Crystal	Space group	Case	Theory	Remark	Result
Ti6Ag2In	I4/mmm	no spin	r2SCAN	-	volume 18 Å³ per atom
Mn(BF4)F2	P2_1	-	r²SCAN+U+rVV10	the magnetic order is undecided	net moment 0.5 μB per atom